La3TiO6 (Cmc21) by r²SCAN+U => gain of a spin spiral over the lowest collinear order 0.0 meV per magnetic atom, angle from collinear of the spiral's nearest spins that turn 0.00 °, twist of the spin spiral 0 ° per nm
L10 MnGa (P4/mmm) by r2SCAN => gain of a spin spiral over the lowest collinear order 0.0 meV per magnetic atom, twist of the spin spiral 0 ° per nm, angle from collinear of the spiral's nearest spins that turn 0.00 °, share of a twist's cost that competing couplings take away 50 %
Cd2 Mg12 Ni3 O21 Zn4 (No. 164) by r²SCAN+U => gain of a spin spiral over the lowest collinear order 0.0 meV per magnetic atom, angle from collinear of the spiral's nearest spins that turn 0.00 °, twist of the spin spiral 0 ° per nm
monoclinic wolframite-type copper tungstate by r²SCAN+U => gain of a spin spiral over the lowest collinear order 0.0 meV per magnetic atom, share of a twist's cost that competing couplings take away 5 %, angle from collinear of the spiral's nearest spins that turn 0.00 °, twist of the spin spiral 0 ° per nm
Cd2 Mg13 Ni3 O21 Zn3 (No. 8) by r²SCAN+U => gain of a spin spiral over the lowest collinear order 1.0 meV per magnetic atom, twist of the spin spiral 245 ° per nm, period of the spin spiral 15 Å, angle from collinear of the spiral's nearest spins that turn 76 °
Mo3 O8 (No. 12) by r²SCAN+U => gain of a spin spiral over the lowest collinear order 0.0 meV per magnetic atom, twist of the spin spiral 0 ° per nm, angle from collinear of the spiral's nearest spins that turn 0.00 °
CuAu-I-type MnPd by r2SCAN => gain of a spin spiral over the lowest collinear order 0.0 meV per magnetic atom, share of a twist's cost that competing couplings take away 5 %, angle from collinear of the spiral's nearest spins that turn 0.00 °, twist of the spin spiral 0 ° per nm
Fe2 Ir3 Ti1 (No. 164) by r2SCAN => gain of a spin spiral over the lowest collinear order 0.0 meV per magnetic atom, twist of the spin spiral 0 ° per nm, angle from collinear of the spiral's nearest spins that turn 0.00 °
Ag1 Au1 F5 (No. 5) by r²SCAN+rVV10 => gain of a spin spiral over the lowest collinear order 0.0 meV per magnetic atom, twist of the spin spiral 0 ° per nm, angle from collinear of the spiral's nearest spins that turn 0.00 °
MnVO2 (R-3m) by r²SCAN+U => gain of a spin spiral over the lowest collinear order 0.0 meV per magnetic atom, twist of the spin spiral 0 ° per nm, angle from collinear of the spiral's nearest spins that turn 0.00 °
H2 O2 V1 (No. 164) by r²SCAN+U => gain of a spin spiral over the lowest collinear order 0.6 meV per magnetic atom, twist of the spin spiral 837 ° per nm, period of the spin spiral 4 Å, angle from collinear of the spiral's nearest spins that turn 60 °
RbFe3Mo2O11 (P321) by r²SCAN+U => gain of a spin spiral over the lowest collinear order 0.0 meV per magnetic atom, twist of the spin spiral 0 ° per nm, angle from collinear of the spiral's nearest spins that turn 0.00 °
Fe2WO6 (P-31m) by r2SCAN => gain of a spin spiral over the lowest collinear order 0.0 meV per magnetic atom, twist of the spin spiral 0 ° per nm, angle from collinear of the spiral's nearest spins that turn 0.00 °, share of a twist's cost that competing couplings take away 5 %
Mo6 O24 Zn7 (No. 2) by r²SCAN+U => gain of a spin spiral over the lowest collinear order 0.0 meV per magnetic atom, angle from collinear of the spiral's nearest spins that turn 0.00 °, twist of the spin spiral 0 ° per nm
Bi6 Ir1 O12 (No. 2) by r2SCAN => gain of a spin spiral over the lowest collinear order 0.0 meV per magnetic atom, twist of the spin spiral 0 ° per nm, angle from collinear of the spiral's nearest spins that turn 0.00 °, share of a twist's cost that competing couplings take away 25 %
poitevinite (CuSO4·H2O) by r²SCAN+U => gain of a spin spiral over the lowest collinear order 0.0 meV per magnetic atom, angle from collinear of the spiral's nearest spins that turn 0.00 °, twist of the spin spiral 0 ° per nm
Cu1 Fe1 Ga1 O5 Rh1 (No. 156) by r²SCAN+U+rVV10 => gain of a spin spiral over the lowest collinear order 19.7 meV per magnetic atom, twist of the spin spiral 781 ° per nm, period of the spin spiral 5 Å, angle from collinear of the spiral's nearest spins that turn 60 °
Al1 Fe6 Si1 (No. 123) by r2SCAN => gain of a spin spiral over the lowest collinear order 0.0 meV per magnetic atom, share of a twist's cost that competing couplings take away 35 %, angle from collinear of the spiral's nearest spins that turn 0.00 °, twist of the spin spiral 0 ° per nm
FeVO4 (iron vanadate) (No. 7) by r²SCAN+U => gain of a spin spiral over the lowest collinear order 0.0 meV per magnetic atom, twist of the spin spiral 0 ° per nm, angle from collinear of the spiral's nearest spins that turn 0.00 °, share of a twist's cost that competing couplings take away 75 %
O6 Sc1 V2 (No. 8) by r²SCAN+U => gain of a spin spiral over the lowest collinear order 0.0 meV per magnetic atom, share of a twist's cost that competing couplings take away 0.00 %, angle from collinear of the spiral's nearest spins that turn 0.00 °, twist of the spin spiral 0 ° per nm
Mg2 O3 V1 (No. 164) by r²SCAN+U => gain of a spin spiral over the lowest collinear order 9.7 meV per magnetic atom, period of the spin spiral 4 Å, angle from collinear of the spiral's nearest spins that turn 60 °, twist of the spin spiral 805 ° per nm
CoIr (I41/amd) by r2SCAN => gain of a spin spiral over the lowest collinear order 5.5 meV per magnetic atom, twist of the spin spiral 369 ° per nm, period of the spin spiral 10 Å, angle from collinear of the spiral's nearest spins that turn 68 °
Ca2Mg4NiS7 (R-3m) by r2SCAN => gain of a spin spiral over the lowest collinear order 2.2 meV per magnetic atom, twist of the spin spiral 206 ° per nm, period of the spin spiral 18 Å, angle from collinear of the spiral's nearest spins that turn 67 °
Mn2O3(OH) (Pm) by r²SCAN+U => gain of a spin spiral over the lowest collinear order 0.0 meV per magnetic atom, twist of the spin spiral 0 ° per nm, angle from collinear of the spiral's nearest spins that turn 0.00 °, share of a twist's cost that competing couplings take away 115 %
CaFeO3 (calcium ferrate(IV)) (No. 194) by r²SCAN+U => gain of a spin spiral over the lowest collinear order 1.9 meV per magnetic atom, twist of the spin spiral 688 ° per nm, period of the spin spiral 5 Å, angle from collinear of the spiral's nearest spins that turn 60 °
Cu3FeGa2Rh2O9 (P-6m2) by r²SCAN+U => gain of a spin spiral over the lowest collinear order 22.5 meV per magnetic atom, twist of the spin spiral 774 ° per nm, period of the spin spiral 5 Å, angle from collinear of the spiral's nearest spins that turn 60 °
Cu3 F2 O6 Se2 (No. 12) by r²SCAN+U+rVV10 => gain of a spin spiral over the lowest collinear order 0.0 meV per magnetic atom, share of a twist's cost that competing couplings take away 45 %, angle from collinear of the spiral's nearest spins that turn 0.00 °, twist of the spin spiral 0 ° per nm
O9 Sr3 Tc1 Ti2 (No. 164) by r²SCAN+U => gain of a spin spiral over the lowest collinear order 7.7 meV per magnetic atom, twist of the spin spiral 432 ° per nm, period of the spin spiral 8 Å, angle from collinear of the spiral's nearest spins that turn 60 °
Fe2 Mn1 Si1 (No. 225) by r2SCAN => gain of a spin spiral over the lowest collinear order 0.0 meV per magnetic atom, twist of the spin spiral 0 ° per nm, angle from collinear of the spiral's nearest spins that turn 0.00 °, share of a twist's cost that competing couplings take away 20 %
Ir1 K1 O4 (No. 141) by r2SCAN => gain of a spin spiral over the lowest collinear order 1.9 meV per magnetic atom, twist of the spin spiral 276 ° per nm, period of the spin spiral 13 Å, angle from collinear of the spiral's nearest spins that turn 56 °
Cu3 Fe1 O9 Rh4 (No. 187) by r²SCAN+U => gain of a spin spiral over the lowest collinear order 17.2 meV per magnetic atom, twist of the spin spiral 768 ° per nm, period of the spin spiral 5 Å, angle from collinear of the spiral's nearest spins that turn 60 °
BaCaTiF7 (P21/c) by r²SCAN+U => gain of a spin spiral over the lowest collinear order 0.0 meV per magnetic atom, angle from collinear of the spiral's nearest spins that turn 0.00 °, twist of the spin spiral 0 ° per nm